First-principles data

crystal, symmetry, method, result
lutetium iron boride (LuFe4B), P6/mmm, DFT (r2SCAN), nearest neighbours (Fe–B) 2.09 Å; nearest neighbours (Fe–Fe) 2.47 Å; nearest neighbours (Lu–B) 2.89 Å; nearest neighbours (Lu–Fe) 2.89 Å
La3Rh4Zn4, Immm, DFT (r2SCAN), nearest neighbours (Rh–Zn) 2.58 Å; nearest neighbours (La–Rh) 2.98 Å